compound  space group  case  method  average DOS within approximately ±0.2 eV of the Fermi level [states/eV per atom]  E_strained − E_unstrained [meV per atom]  ⟨σ∥⟩ (tension positive) [GPa]
rhombohedral AuGa3Zr2  R-3m  biaxial ε∥ = +1.2%, (11-20) plane  PBEsol  0.524  3.867  3.075